DFT results

Ga2GeSe (I-42d, tetragonal), Va_Ge, in the growth limit that most favours this defect / r2SCAN with HSE06 band edges (remark: further charges may be stable) / formation energy with the Fermi level at midgap 2.10 eV
Cu3AsSe3S (110) surface (Cm, monoclinic), Cu-terminated, with Se and Cu beneath and, on the other side, Se-terminated, with Cu beneath / DFT (r2SCAN) / average surface energy 0.40 J/m^2 / half the trace of the mean surface stress tensor (tensile positive) 0.0 N/m
Zr2Ir6B (Fm-3m) / DFT (r2SCAN) / DOS at the Fermi level (SOC included) 0.36 per eV per atom / cohesive energy with SOC 7.05 eV per atom
Lu2Ba3O6 (001) surface (I4/mmm, tetragonal), O-terminated, with Ba beneath, from the bulk band edges / DFT (r2SCAN) / ionisation energy 4.31 eV
Li2B6O9F2 (Cc), Mg on Li's site, site 4a at 0.08 0.25 0.17 / r2SCAN with HSE06 band edges / (+/-) transition level above the valence band 5.72 eV / (+/-) transition level below the conduction band 2.39 eV / (-/3-) transition level above the valence band 7.28 eV / (-/3-) transition level below the conduction band 0.83 eV
LaCmO2Br2 (P4mm) / r2SCAN+rVV10 / magnitude of the Cm spin magnetic moment with spin-orbit coupling 6.21 μB
ZrS3 (P21/m), S vacancy, site 2e at 0.03 0.25 0.83, in the growth that favours it most / r2SCAN+rVV10 with HSE06 band edges / defect formation energy at the valence band maximum (q = 0) 0.24 eV
MgHg2CdSe4 (I-42m), (102) surface, ending in MgHg2CdSe4 over MgHg2CdSe4 / r2SCAN+rVV10 / Se surface-atom displacement along the outward normal, referenced to the slab center 0.20 Å / Mg surface-atom displacement along the outward normal, referenced to the slab center -0.53 Å / Hg surface-atom displacement along the outward normal, referenced to the slab center -0.54 Å / Cd surface-atom displacement along the outward normal, referenced to the slab center -0.57 Å
Si0.069C0.931 (Fd-3m, cubic), random alloy / hybrid DFT (HSE06) / theoretical E_g (with SOC) 4.08 eV
Zn2TeSe (R3m), interstitial Se, in the growth that favours it most / r2SCAN+rVV10 with HSE06 band edges / formation energy with the Fermi level at midgap 2.38 eV
Au2O3 (Fdd2), F on O's site, site 8a at 0 0 0.06, in equilibrium with the phases into which the crystal would decompose / r2SCAN with HSE06 band edges / formation energy with the Fermi level at midgap 0.44 eV
ScRh2Si2 (I4/mmm), (103) surface, ending in Rh over Si / DFT (r2SCAN) / average surface stress (f_xx + f_yy)/2 (positive in tension) 0.6 N/m
zinc-blende SiGe, (F_i + C_Si) complex, modeled as an ordered alloy / DFT (r2SCAN) (remark: C_Si–F_i(+1) can rearrange into a lower defect; the host may rearrange around C_Si–F_i(0)) / metastable (+/0) donor level above the valence band 0.49 eV
Al2Pt3La (10-10) surface (P6/mmm, hexagonal), terminated by half a layer of LaPt, with Al beneath / DFT (r2SCAN) / work function 3.58 eV
Rh2CeP2 (100) surface (P4/nmm, tetragonal), Rh2CeP2-terminated, with Rh2CeP2 beneath / DFT (r2SCAN) / m_loc of the uppermost Ce sites 0.99 μB
aluminum sulfide (Al2S3) (I4_1/amd, tetragonal), Va_Al, 8e site (0, 0.25, 0.2) / r2SCAN with HSE06 band edges (remark: further charges may be stable) / unpaired electron count at charge +3 0.00 / unpaired electron count at charge +1 0.00 / unpaired electron count at charge -2 1 / unpaired electron count at charge -3 0.00